Simulation summary

* MgSc5Se6 (C2/m), (010) surface, 5.7 Å film: hybrid DFT (HSE06) (remark: doubtful: it includes the strain energy of another functional's geometry) surface energy 0.89 J m⁻²
* YCu2BiO2Se2 (P4mm), Zr-on-Y substitution (Zr_Y), 1 of 4 replaced: r²SCAN+D3(BJ) energy of substitution 2.29 eV